DFT results

Rh(111)-supported Rh3Ni overlayer (strain −1%) by VASP (RPBE) → d-band centre position Ed -1.70 eV, minimum exchange energy with the second layer -0.13 eV, overpotential for the oxygen reduction reaction 1.25 V, overpotential η of hydrogen evolution 0.22 V